First-principles data

Within DFT (r2SCAN), SnCuBiS$_4$ (Imma) is found to have a Bi RMS displacement per axis at 298 K of 0.111 Å, a Cu RMS displacement per axis at 298 K of 0.138 Å, a Sn RMS displacement per axis at 298 K of 0.103 Å and a S RMS displacement per axis at 298 K of 0.101 Å.
BiRbS$_2$ (R$\bar{3}$m) was studied in r²SCAN+rVV10, where its Rb RMS displacement per axis at 298 K equals 0.131 Å, its Bi RMS displacement per axis at 298 K equals 0.113 Å and its S RMS displacement per axis at 298 K equals 0.111 Å.
Within DFT (r2SCAN), Gd$_2$OSeF$_2$ (P6$_3$/m) is found to have a Gd RMS displacement per axis at 298 K of 0.070 Å, an O RMS displacement per axis at 298 K of 0.077 Å, a Se RMS displacement per axis at 298 K of 0.080 Å and a F RMS displacement per axis at 298 K of 0.091 Å.
Within DFT (r2SCAN), KSrVO$_4$ (potassium strontium orthovanadate) (P2$_1$2$_1$2$_1$) is found to have a K RMS displacement per axis at 298 K of 0.117 Å, a Sr RMS displacement per axis at 298 K of 0.089 Å, a V RMS displacement per axis at 298 K of 0.078 Å and an O RMS displacement per axis at 298 K of 0.114 Å.
Within r²SCAN+U, Ni$_2$CoP$_2$O$_8$ (P2$_1$) is found to have a Ni RMS displacement per axis at 298 K of 0.072 Å, a Co RMS displacement per axis at 298 K of 0.074 Å, a P RMS displacement per axis at 298 K of 0.064 Å and an O RMS displacement per axis at 298 K of 0.081 Å.
Nb$_3$Si (I$\bar{4}$) was studied in DFT (r2SCAN), where its Nb RMS displacement per axis at 298 K equals 0.069 Å and its Si RMS displacement per axis at 298 K equals 0.073 Å.
Within r²SCAN+rVV10, SiTe$_2$ (silicon ditelluride) (P2$_1$/c) is found to have a Si RMS displacement per axis at 298 K of 0.136 Å and a Te RMS displacement per axis at 298 K of 0.149 Å.
Within DFT (r2SCAN), CaCuO2 (P4/mmm) is found to have a Ca RMS displacement per axis at 298 K of 0.077 Å, a Cu RMS displacement per axis at 298 K of 0.069 Å and an O RMS displacement per axis at 298 K of 0.087 Å.